Computed values

Within r²SCAN+rVV10, TiN(111), with a full layer of O in the places of the next N, after adsorbing 19.4 Cl per nm² (0.93 nm^2 surface supercell) (remark: a rebuilt layer, which a real surface needn't reach; from a provisional projection) is found to have a mean ICOHP of the intact back bonds to N, O before the modification (surface Ti bonded to 1 Cl of the added atoms) of -3.81 eV and a mean ICOHP of the intact back bonds to N, O after the modification (surface Ti bonded to 1 Cl of the added atoms) of -4.51 eV.